Calculated properties

DFT-PBEsol gives Pt lattice sites left vacant at random in Pt2Si (I4/mmm) (Pt-site fraction 9%, overall site fraction 6.1/100) (remark: even the perfect host changes shape in PBEsol, so it may not keep this structure) a typical nearest-neighbour Si–Si separation of 3.81 Å, a typical separation of Si from its nearest Pt neighbour of 2.40 Å and a typical nearest-neighbour Pt–Pt separation of 2.79 Å. DFT-PBEsol gives Ti5Si3 in amorphous form (prepared by the melt-quenching technique) (remark: a learned potential made the glass) a typical nearest Si–Si distance of 2.52 Å, a typical Si-to-nearest-Ti distance of 2.51 Å and a typical nearest Ti–Ti distance of 2.73 Å.